amorphous InGaZnO4 of low density (5.24 g/cm³), O atom (bonded to 2 Ga and 2 Zn; 3.28 Å from the defect) at an O vacancy (charge 0; the missing O was bonded to 1 Ga and 3 Zn; nearest metals Ga at 1.6 Å, Zn at 1.7 Å, Zn at 2.5 Å, Zn at 2.6 Å and Zn at 3.7 Å) by r²SCAN (remark: not checked against measurements; a learned potential made the glass; with the core hole its sign may differ) => initial-state ΔBE(O 1s) vs. the O mean in the defect-free film 0.11 eV, change in the atom's initial-state O 1s binding energy on introducing the defect -0.37 eV
amorphous indium gallium zinc oxide with an atomic ratio of In:Ga:Zn = 4:2:3, O atom (bonded to 1 In and 2 Ga; 2.94 Å from the defect) at interstitial H (charge -1; as H on metal; nearest metals Zn at 1.7 Å, In at 2.0 Å, Zn at 2.4 Å, Ga at 3.2 Å and In at 3.2 Å) by r²SCAN (remark: not checked against measurements; a learned potential made the glass; usually not the lowest form at this charge; without the cell's charged background, about 0.2 eV higher per unit of positive charge; with the core hole its sign may differ) => initial-state ΔBE(O 1s) vs. the O mean in the defect-free film 0.27 eV, change in the atom's initial-state O 1s binding energy on introducing the defect -0.11 eV